DFT results

YPS (001) in Pnma, no. 62; r2SCAN+rVV10; VBM depth below vacuum 5.7 eV
silicon monoselenide (010) in Cmcm, no. 63; DFT (r2SCAN); VBM depth below vacuum 4.7 eV
FeAlO₃ (0001) in R-3, no. 148; r2SCAN+U; VBM depth below vacuum 5.5 eV
ilmenite cadmium metastannate (0001); DFT (r2SCAN); VBM depth below vacuum 6.4 eV
CdGa₄Sb₄S (11-20) in R3m, no. 160; r2SCAN+rVV10; VBM depth below vacuum 5.0 eV
Cd₃InAlO₆ (11-20) in R3m, no. 160; DFT (r2SCAN); VBM depth below vacuum 5.4 eV
GaAlI4 in Pnna, (001) surface; DFT (r2SCAN); VBM depth below vacuum 6.4 eV
Ag₂HgSiS₄ (100) in Pna2₁, no. 33; DFT (r2SCAN); VBM depth below vacuum 5.9 eV
barium digermanate (001) in Cmce, no. 64; DFT (r2SCAN); VBM depth below vacuum 5.0 eV
lanthanum oxytelluride (01-11) in P-3m1, no. 164; r2SCAN+rVV10; VBM depth below vacuum 4.1 eV
wurtzite-derived zinc silicon nitride (110); DFT (r2SCAN); VBM depth below vacuum 5.0 eV
yttrium cyanamide (01-12) in R-3c, no. 167; DFT (r2SCAN); VBM depth below vacuum 6.2 eV
BiGeTe3 in R-3, (0001) surface; r2SCAN+rVV10; VBM depth below vacuum 5.2 eV
KDySe₄ (001) in P4/nbm, no. 125; r2SCAN+rVV10 (remark: 4f levels left out); VBM depth below vacuum 1.3 eV
dipotassium cyanamide (010) in C2/m, no. 12; r2SCAN+rVV10; VBM depth below vacuum 3.8 eV
Bi₃ScMo₂O₁₂ (110) in C2/c, no. 15; DFT (r2SCAN); VBM depth below vacuum 8.2 eV